Calculated properties

| Compound | Symmetry | Method | vib. free energy (50 K) [meV atom⁻¹] | vib. free energy (100 K) [meV atom⁻¹] | vib. free energy (200 K) [meV atom⁻¹] | vib. free energy (298 K) [meV atom⁻¹] | vib. free energy (600 K) [meV atom⁻¹] | vib. free energy (1000 K) [meV atom⁻¹] |
|---|---|---|---|---|---|---|---|---|
| CrPTeS3 | C2/m | r2SCAN+rVV10 | 45 | 42 | 26 | 1 | -115 | -327 |
| Ca2MnNiO6 | P312, No. 149 | r2SCAN+U | 72 | 71 | 64 | 51 | -26 | -182 |
| Au2BaP4 | Fddd, No. 70 | r²SCAN | 36 | 31 | 9 | -23 | -162 | -404 |
| Mg4N12OP6 | I-43m, No. 217 | r²SCAN | 108 | 107 | 103 | 95 | 40 | -81 |
| NiInCr4S8 | F-43m | r²SCAN | 45 | 43 | 31 | 10 | -96 | -294 |
| BaCaMgSb2 | Cmc21 | r2SCAN+rVV10 | 23 | 17 | -8 | -44 | -200 | -467 |
| BaKPS4 | Pnma, No. 62 | r2SCAN+rVV10 | 39 | 34 | 13 | -17 | -150 | -385 |
| CaZr(SO4)3 | R3c | r²SCAN | 93 | 91 | 80 | 63 | -19 | -179 |
| Au3TaTe4 | P-43m, No. 215 | r2SCAN+rVV10 | 18 | 9 | -22 | -66 | -242 | -536 |
| Ba2GeN2 | Cmce, No. 64 | r²SCAN | 38 | 33 | 13 | -18 | -152 | -388 |
| GeKS4Y | P2_1, No. 4 | r2SCAN+rVV10 | 37 | 33 | 15 | -13 | -141 | -368 |
| CrO4W | Cmmm, No. 65 | r2SCAN+U | 76 | 75 | 68 | 55 | -19 | -171 |
| Ba2CoInO5 | P2_1, No. 4 | r2SCAN+U | 49 | 46 | 32 | 9 | -101 | -303 |
| MnF3 | C2/c | r2SCAN+U | 54 | 52 | 41 | 22 | -77 | -264 |
| Ba3IrNaO6 | R-3c, No. 167 | r²SCAN | 49 | 46 | 32 | 10 | -99 | -301 |
| BaPd2As2 | I4/mmm | r²SCAN | 22 | 16 | -9 | -46 | -203 | -472 |
| MnB4O7 | Cmcm | r2SCAN+U | 121 | 120 | 117 | 110 | 63 | -46 |
| Ba3In2O6 | I4/mmm, No. 139 | r²SCAN | 43 | 40 | 23 | -3 | -123 | -340 |
| CoNbO8Sr4 | Cmmm, No. 65 | r2SCAN+U | 59 | 57 | 47 | 28 | -66 | -248 |
| AlNd3NiS7 | P6_3, No. 173 | r²SCAN | 38 | 35 | 18 | -8 | -131 | -353 |
| CsCl-type PdSc | - | r²SCAN | 24 | 18 | -7 | -44 | -199 | -464 |
| rock-salt MnTe | Fm-3m | r2SCAN+rVV10 | 18 | 12 | -17 | -57 | -224 | -507 |
| AuLi3O3 | P4_2/mnm, No. 136 | r²SCAN | 72 | 71 | 63 | 48 | -31 | -191 |
| Li3Ni2O6Sb | C2/m, No. 12 | r2SCAN+U | 67 | 66 | 59 | 45 | -35 | -196 |
| Ga6O14Sr5 | P2_1/c, No. 14 | r²SCAN | 60 | 58 | 47 | 27 | -70 | -254 |
| CdPSbSn | Cc, No. 9 | r2SCAN+rVV10 | 28 | 21 | -3 | -38 | -189 | -448 |
| GdPS | Pnma, No. 62 | r²SCAN | 39 | 36 | 20 | -5 | -125 | -342 |
| La3CuGeSe7 | P63 | r2SCAN+rVV10 | 25 | 20 | -4 | -39 | -189 | -448 |
| Ga2Se2Te | I4_1md, No. 109 | r2SCAN+rVV10 | 27 | 21 | -3 | -38 | -187 | -446 |
| ordered Mg0.75Hg0.25O | Cmmm, No. 65 | r²SCAN | 57 | 55 | 46 | 28 | -64 | -244 |
| CsCl-type RuV | - | r²SCAN | 31 | 28 | 10 | -19 | -151 | -384 |
| Fe4Mn8Y | Cm, No. 8 | r²SCAN | 34 | 32 | 16 | -10 | -132 | -354 |